Simulation summary

r²SCAN+rVV10 run on adsorbate-free AlN(10-10), neutral B atom on Al's site, 1.23 nm² cell finished: net Bader charge on the B atom in the outermost atomic layer = 2.22 e, B Bader charge, second atomic layer = 2.23 e, net atomic charge of B from Bader analysis, third layer = 2.18 e, net Bader charge on the B atom, fourth atomic layer = 2.19 e, sixth-layer B Bader charge = 2.18 e